With r2SCAN, we obtain for IrMnCr2N (No. 25) a quadrupole coupling size (N) of 0.715 MHz and a highest NQR line (N) of 0.701 MHz. Calculations on CaNaPS4 (No. 11) with r2SCAN yield a quadrupole coupling size (Ca) of 1.71 MHz, a highest NQR line (Ca) of 0.344 MHz, a field gradient Vzz (P) of -0.34 ×10²¹ V/m² and a field gradient's asymmetry (P) of 0.29. Calculations on RbMnUS3 (Cmcm) with r2SCAN+rVV10 yield a quadrupole coupling size (Mn) of 40.2 MHz and a highest NQR line (Mn) of 12.0 MHz. With r2SCAN+rVV10, we obtain for C4H8BF4LiO (No. 14) a quadrupole coupling size (B) of 0.496 MHz, a highest NQR line (B) of 0.250 MHz, a field gradient Vzz (O) of -18.9 ×10²¹ V/m², a field gradient's asymmetry (O) of 0.89, a quadrupole coupling size (O) of 11.7 MHz and a highest NQR line (O) of 3.14 MHz.